Q: What does PBEsol give for the Rh3Si2(0001) surface in P-3m1 (15.1 Å film)?
A: The density of states within about 0.2 eV of the Fermi level is 0.447 states/eV per atom.

Task: estimate the PBE result for the CdMnTe2(11-20) surface in P-3m1 (4.2 Å film).
Answer: largest spin moment on one atom 4.283 μB

Q: What does LDA give for a neutral Al-on-Mg antisite (Al_Mg) in MgAl2 in P-3m1 (27-atom cell, Al-rich)?
A: The defect formation energy is 0.0 eV.

Q: What does PBE+D3(BJ) give for the barite-type KO4Cl(001) surface (10.9 Å film)?
A: The ionization potential is 7.4 eV.

Task: estimate the HSE06@PBE result for a (100) thin film of SnSiO4 (about 9 Å thick (on the ordered crystal's own axes), with Se for the outermost O).
Answer: ionization potential 5.5 eV

Q: What does PBE give for the (0001) surface of β-Si3N4 in P63/m (5.9 Å film)?
A: The ionization potential is 6.1 eV.

Task: estimate the EAM (force field) result for the fcc cobalt metal(110) surface (5.0 Å film).
Answer: surface energy 3.0 J/m²
Measurements on Co (Fm-3m) find a mean surface energy of 2.282 J/m² (high temperature, near melting point).

Task: estimate the HSE06@PBE result for the Ga3AlP2As2(010) surface in Cm (3.9 Å film).
Answer: calculated smallest direct gap 2.675 eV